Computed values

With DFT (r2SCAN), we obtain for cleavage through a sheet of Ca on Al sites in the (10-10) plane of AlN (P63mc) (wurtzite structure, 1.62 Ca per nm² or 1 per 4 primitive cells of the plane, neutral cell, cut between atomic planes 1.79 Å apart, with Al and N outermost on both sides) a decohesion energy without relaxation at a separation of 0.25 Å beyond the equilibrium interplanar spacing of 0.531 J/m², a decohesion energy without relaxation at a separation of 0.45 Å beyond the equilibrium interplanar spacing of 1.302 J/m², a decohesion energy without relaxation at a separation of 0.65 Å beyond the equilibrium interplanar spacing of 2.094 J/m², a decohesion energy without relaxation at a separation of 0.9 Å beyond the equilibrium interplanar spacing of 2.967 J/m², a decohesion energy without relaxation at a separation of 1.4 Å beyond the equilibrium interplanar spacing of 4.171 J/m² and a decohesion energy without relaxation at a separation of 2.2 Å beyond the equilibrium interplanar spacing of 5.010 J/m².
With HSE06//r2SCAN+rVV10, we obtain for the removal of one surface atom as H2O(g) on hydroxylated α-Al2O3(1-102), with 4.1 terminal OH and 4.1 bridging OH per nm², after adsorbing 6.6 HF per nm² (1.22 nm² cell) (remark: not checked against measurements; a rebuilt layer, which a real surface needn't reach; an upper bound; the starting surface has a lower form) a ΔE_rem (minimum over sites found, any ligands supplied by the surface) of 0.56 eV.
Calculations on a single In adatom on Si(100)-(2×1), with one H on each dimer atom with HSE06+D3(BJ)//r2SCAN+rVV10 (remark: the same calculation in r2SCAN+rVV10 missed its lab check on metal adatoms; D3's coefficients switch near this geometry; may depend on the cell and k-mesh) yield an E_ads (vs. isolated atom, negative = bound) of -1.281 eV.
Calculations on amorphous Mo48N12O40 (melt-quenched, atoms at rest) with LDA + Kubo-Greenwood on PBEsol geometries (remark: the same calculation in r2SCAN missed its lab check on glasses; the true value may be far higher, owing to localization; a learned potential made the glass) yield a zero-temperature resistivity of 340 μΩ·cm.
With DFT-PBEsol, we obtain for the band of the bend of OH bonded to Zn (one mode per cell) at the reacting site before the step Zn-O-H* + HfCl4 → Zn-O-HfCl3* + HCl (earlier: ZnMe2 binds at O-H and loses Me as CH4, then H2O replaces the grafted group's Me with OH, releasing CH4) on α-cristobalite SiO2(101) slab bearing 4.9 single silanols (≡Si-OH) per square nanometer of surface (1.6 nm² cell) (remark: not checked against measurements) an integrated IR absorption intensity per cell, polarised along the surface normal of 14 km/mol.
With r2SCAN+rVV10, we obtain for the etch step (*O)2Si(OH)2 + H2O(g) → (*O)Si(OH)3 + *OH (H2O breaking the Si-O back bond, with a neighbouring group of the surface as the proton's relay; once the site has reacted with 1 H2O) on amorphous Si2N2O with 1.7 NH2, 3.4 OH and 3.4 NH per nm² (at the Si that starts bonded to O at 1.60, O at 1.63, O at 1.63 and O at 1.63 Å, whose 1.63 Å bond breaks, 1.18 nm² cell) (remark: not checked against measurements; its edge-sharing tetrahedra may be unusually reactive; one patch of a glass that a learned potential made; one site of one small amorphous model; the surface is metastable, as it has a lower form) a ΔE (separated reactants → product) of -0.49 eV.
Calculations on H at the As position (HAs) in ordered AlSb0.5As0.5 (No. 115) (an ordered alloy) with r2SCAN+rVV10 with HSE06 band edges (remark: a lower state may be missing) yield a most positive thermodynamically stable charge state of 2 e.
With DFT (r2SCAN), we obtain for an O atom (bonded to 2 In and 2 Ga; 2.92 Å from the defect) at interstitial H (charge -1; as H on metal; nearest metals In at 1.9 Å, Ga at 1.9 Å, Zn at 2.6 Å, Ga at 2.8 Å and Zn at 3.1 Å) in a-In–Ga–Zn–O with cation ratio In:Ga:Zn = 1:4:1 (remark: not checked against measurements; a learned potential made the glass; usually not the lowest form at this charge; includes a lasting rearrangement of the glass; without the cell's charged background, about 0.2 eV higher per unit of positive charge; with the core hole its sign may differ) an O 1s binding energy shift in the initial-state approximation, relative to the O mean in the pristine film of 0.32 eV and an initial-state oxygen 1s core-electron binding energy minus that of the same atom without the defect of -0.07 eV.
With r2SCAN on HSE06 geometries, we obtain for Ga on Zr's site next to N on O's site in monoclinic ZrO2 (P21/c) (charge +3, spin 1/2, on the O site with 3 Zr at a mean 2.09 Å, about C1 symmetry, nucleus: Ga with 4 O at 1.86 to 1.97 Å and 1 N at 1.94 Å, part of the defect, 1.94 Å from the atom with the most spin) (remark: the isotropic part lacks core polarization; in a test radical the isotropic part was over 25% off the all-electron value) an isotropic hyperfine parameter a(⁶⁹Ga) of 97.6 MHz and an anisotropic part (A∥ − a_iso)/2 of the ⁶⁹Ga hyperfine interaction of 11.1 MHz.
With LC-ωPBE-D3(BJ)/SMD//B3LYP-D4, we obtain for the aqueous cleavage of the Si-O bond of Si(OH)2-O in the ring Si(OH)2O(SiH2O)2 (a cluster model of strained SiO2) by OH⁻ with N(CH3)4⁺ (3 further explicit waters, etchant at 1 mol/L, its parts already together, associative path) (remark: this method missed its lab check) a ΔGRC relative to isolated reactants (T = 25 °C) of -22.1 kJ/mol, a relative Gibbs free energy of TS1 (Si-O bond forming and 2 H transfers, 25 °C, separated reactants set to zero) of 33.3 kJ/mol, a free energy ΔG of the reaction intermediate referenced to infinitely separated reactants (adduct, 25 °C) of -10.3 kJ/mol, a Gibbs free energy of TS2 (Si–O bond cleavage) relative to the separated reactants at 25 °C of 15.0 kJ/mol and a Gibbs free energy of the product complex relative to the separated reactants at 25 °C of -31.7 kJ/mol.
With DFT-PBEsol, we obtain for Ti72W18N10 in amorphous form (melt-quenched) (remark: a learned potential made the glass) a typical nearest-neighbor distance rNN among N atoms of 3.38 Å, a typical distance from N to its nearest W neighbor of 3.47 Å, a typical distance from N to its nearest Ti neighbor of 2.02 Å, a typical nearest-neighbor distance rNN among W atoms of 2.60 Å, a typical distance from W to its nearest Ti neighbor of 2.60 Å and a typical nearest-neighbor distance rNN among Ti atoms of 2.65 Å.
Calculations on the B-O bond-breaking reaction in wet etching of borosilicate glass (modeled as a B(OH)2-OSi(OH)3 cluster) by aqueous HF (2 further explicit waters, etchant at 1 mol/L, associative path) with ωB97M-V/SMD//B3LYP-D4 (remark: this method missed its lab check; the change with temperature is unreliable) yield a Gibbs free energy barrier at 80 °C (largest rise from the reactants or any preceding minimum) of 68.8 kJ/mol and a base-10 logarithm of the per-bond Eyring rate in s⁻¹ at 80 °C and an etchant concentration of 1 mol L⁻¹ of 2.7.
Calculations on diffusion of the pair of substitutional Mg and a vacancy on Al sites along the Σ3 (112)[1-10] symmetric tilt grain boundary in CsCl-type IrAl with RPBE (remark: not checked against measurements) yield a ΔEm ([1-10]) of 2.28 eV, a ΔEm ([11-1]) of 3.03 eV, a migration barrier along the easiest direction, referenced to bulk of -0.28 eV and a migration barrier in the easiest direction minus the bulk's, plus the segregation energy of -0.02 eV.
With RPBE//rev-vdW-DF2, we obtain for the reaction Sc(MeCp)3* → Sc(MeCp)2* + (MeCp)* on Al/Sc-terminated Al3Sc(111) precovered with 6.9 H per nm² (2.03 nm² cell) (remark: the surface itself rearranges; the barrier may be too high, as the path starts above the reactants' lowest state; the search may have missed a lower arrangement of the layer; no saddle was found on the path; the reactant is unbound in this method, so this means little) a top of the proposed energy profile, referenced to the adsorbed reactant of 0.68 eV.
Calculations on the vapor-phase oxidative addition (OA) step PtCl2(CO) + HF → PtHCl2F(CO) with transition-state theory with Eckart tunneling on ωB97M-V//ωB97X-D3(BJ) (remark: this method missed its lab check on rates; may be far slower at low pressure) yield a log10 rate constant (cm3 molecule-1 s-1, 100 °C, high-P limit) of -29.1, a log10 rate constant (cm3 molecule-1 s-1, 200 °C, high-P limit) of -25.7, a log10 rate constant (cm3 molecule-1 s-1, 300 °C, high-P limit) of -23.4 and a log10 rate constant (cm3 molecule-1 s-1, 400 °C, high-P limit) of -21.8.
Calculations on Pd at the Bi position (PdBi) in rhombohedral bismuth telluride with DD-RSH-CAM (remark: a charge may not be stable; unreliable, as a larger cell changes the relaxation energy greatly; this method missed its lab check on levels) yield an E_rel (e⁻ capture at q = 0) of 0.32 eV and an average phonon energy for electron capture in charge state 0 of 9 meV.